DFT results

[r2SCAN meta-GGA] rhombohedral Pd2Cu3Zn4In in R-3m: crystal density = 9.29 g/cm³, cohesive energy (E_coh) = 3.06 eV atom⁻¹, total DOS at the Fermi energy = 0.286 per eV per atom
[r2SCAN meta-GGA] monoclinic Li2PtO3 in C2/m: magnetic moment per atom = 0.00 μB/atom
[r2SCAN meta-GGA] C15 LaMg2: ΔHf = -0.15 eV atom⁻¹
[HSE06+D3] rhombohedral SrSn2P2 in R-3m: ΔHf = -0.63 eV atom⁻¹
[PBEsol with the coupling to phonons] hexagonal NaInPb6 in P-6m2: electronic specific heat coefficient γ = 19.21 mJ/(mol K²)
[r2SCAN meta-GGA] tetragonal ThRhP in I41md: ΔHf = -1.44 eV atom⁻¹
[DFT (PBEsol)] cubic Ti2TcRh in Fm-3m: calculated E_gap = 0.00 eV
[r2SCAN meta-GGA] tetragonal Hf3Ir5B2 in P4/mbm: crystal density = 17.51 g/cm³, energy relative to competing phases = 83 meV per atom, cohesive energy (E_coh) = 7.60 eV atom⁻¹, total DOS at the Fermi energy = 0.23 per eV per atom
[r2SCAN meta-GGA] orthorhombic Ti2O in Pnnm: r2SCAN square-wire resistivity ρ (w = 8 nm, T = 300 K) = 41.0 μΩ-cm
[r2SCAN with independent particles and G0W0's gap, at long wavelengths] tetragonal CaMgGe in P4/nmm: static birefringence Δn (IPA) = 0.071, static refractive index in the independent-particle approximation = 3.75
[r2SCAN meta-GGA] rhombohedral Ca3Hg4Po in R-3m: average volume per atom = 28.2 A^3/atom
[optB86b-vdW] Al2GeI8 in C2/m: average volume per atom = 39.8 A^3/atom
[a learned potential, quasi-harmonic to first order, on a structure that the potential relaxed and DFT didn't] orthorhombic CeCo2B6 in Immm: MLIP-predicted c-axis CTE at 300 K = 4.0 ×10⁻⁶ K⁻¹
[r2SCAN meta-GGA] hexagonal K2GeCl6 in P63mc: magnetic moment per atom = 0.00 μB/atom
[DFT (PBEsol)] hexagonal BaPd2Ge in P63/mmc: e-ph-limited resistivity at 300 K, minimised over current direction = 13.56 μΩ-cm, ratio of the largest to the smallest principal resistivity = 25.93, phonon-limited electrical resistivity at 77 K from the Ziman formula = 4.20 μΩ-cm, relative temperature coefficient of the electron-phonon resistivity, d(ln ρ)/dT, at 300 K = 0.34 % per K, electron momentum relaxation time at 300 K (Drude model) = 7.7 fs, unscreened plasma energy ħω_p calculated with the PBEsol functional = 5.64 eV
[r2SCAN meta-GGA] rhombohedral Bi6MoO12 in R-3: magnetic moment per atom = 0.00 μB/atom